Calculated properties

| Compound | System | Method | Shortest Te-O distance (center to ligand) [Å] | Longest Te-O distance (center to ligand) [Å] | O-Te-O angle [degrees] |
|---|---|---|---|---|---|
| gaseous TeO2⁺ | doublet, cation of: tellurium dioxide | ωB97X-D3(BJ) | 1.739 | 1.898 | 101 |